## alpha-alumina (space group R-3c), substitutional La impurity at the Al site adjacent to a substitutional Cl impurity at the O site (La_Al–Cl_O), charge 0, spin 1/2, about C1 symmetry, nucleus: O with 4 Al at 1.86 to 2.09 Å and 1 La at 2.81 Å, 2.81 Å from the atom with the most spin
hybrid DFT (HSE06) results
remark: this charge is never the stable one
isotropic ¹⁷O hyperfine coupling a: -67.0 MHz
axial ¹⁷O hyperfine coupling b (A∥ = a + 2b): -3.67 MHz
quadrupole coupling eQVzz/h of ¹⁷O: 1.47 MHz
field-gradient asymmetry η: 0.87
net spin on the atom (in its Voronoi cell): 0.047 electrons
net s spin on the atom (in its PAW sphere): 0.007 electrons

## second transition state in the aqueous cleavage of the Si-O bond of Si(OSiH3)(OH)2-OH (a cluster model of SiO2) by F⁻ with NH4⁺, 3 further explicit waters, etchant at 1 mol/L, its parts already together, associative path; at this point: 2 H transfers
B3LYP-D4/C-PCM results
Si-O distance (bond to the leaving group): 1.785 Å
magnitude of the imaginary frequency: 1034 cm-1

## V_O–2H complex near the a-SiO2/β-Ga2O3(-201) interface, 1.0 Å inside β-phase Ga2O3 from interface #1
DFT (r2SCAN) results
remark: one site in one model; the passivant doesn't stay bonded at the defect; includes a wider rearrangement of the stack; not checked against measurements
binding energy (positive if bound) relative to 2 separate atoms of interstitial H 5.9 Å into the amorphous SiO2 (Fermi level at the VBM of β-Ga2O3): -0.16 eV

## first transition state in the aqueous cleavage of the Si-O bond of Si(CH2CH2CF3)(OH)2-OSiH3 (a cluster model of a low-k film or a silane's monolayer) by water (helped by H3PO4), 3 further explicit waters, etchant at 1 mol/L, associative path; at this point: Si-O forms
B3LYP-D4/C-PCM results
Si-O distance (bond to the leaving group): 1.709 Å
magnitude of the imaginary frequency: 122 cm-1
Si-O distance (forming bond): 2.311 Å
angle between the forming bond and the bond to the leaving group: 170 degrees

## Fe-for-B substitution in a suspended h-BN monolayer
hybrid DFT (HSE06) results
remark: the conduction band edge is a weakly bound state; such values missed their lab check
transition level below conduction band (+1/0): 6.05 eV
transition level below conduction band (0/-1): 2.04 eV

## polar orthorhombic (Pca21) HfO2 with In on 6.25% of the cation sites and compensating vacancies on 1.56% of the O sites, (111) film at +2% biaxial strain, one quasi-random Hf30In2O63 cell, uniform polarization reversal with the polar and spacer layers swapping roles
DFT (PBEsol) results
remark: the same calculation in r2SCAN+rVV10 missed its lab check; another path to the same state is lower; real films switch at far lower fields
intrinsic coercive field from the path's steepest slope (forward): 14.3 MV/cm
intrinsic coercive field from the path's steepest slope (backward): 14.6 MV/cm

## w-aluminum nitride, missing Al atom adjacent to a substitutional Zn impurity at the Al site (v_Al–Zn_Al), ground-state configuration in each charge state
DD-r2SCAN results
remark: the spin is unsure; not checked against measurements
relaxation volume (charge -1, Fermi level at the valence band top): 8.2 Å³
relaxation volume (charge -1, Fermi level at the conduction band bottom): 1.2 Å³
slope of the formation energy with tensile biaxial strain in the (001) plane (charge -1, Fermi level at the valence band top): -269 meV/%
slope of the formation energy with tensile strain under uniaxial stress along [100] (charge -1, Fermi level at the valence band top, minimum over orientations): -101 meV/%
slope of the formation energy with tensile strain under uniaxial stress along [100] (charge -1, Fermi level at the valence band top, maximum over orientations): -93 meV/%

## diamond (carbon), S substitutional adjacent to a Mg substitutional (S_C–Mg_C), charge 0, atom: S with 3 C at 1.74 Å and 1 Mg at 2.15 Å, part of the defect
PBEsol ΔSCF on r2SCAN geometries results
remark: such values missed their lab check, which had only other elements; one k-point can split like atoms by about 0.3 eV
core-level S 2p binding-energy shift (relative to S on C's site at charge +2): -4.64 eV